Computed values

crystal  system  functional  remark  Ge–H bond length in charge state 0 [Å]  harmonic ν(Ge-H) at charge state 0 [cm^-1]  Ge-H stretching-mode wavenumber including anharmonicity, charge state 0 [cm^-1]  harmonic Ge-D bond-stretching wavenumber, charge state q = 0 [cm^-1]  Ge-D stretch frequency including anharmonicity, defect charge 0 [cm^-1]
complex of H with a Ge dangling bond (three Ge neighbors) in the vicinity of the Ge(001)/GeO₂ interface  1.4 angstroms inside the germanium from interface 2  r2SCAN  one site in one model; this method missed its lab check  1.511  2211  2148  1575  1542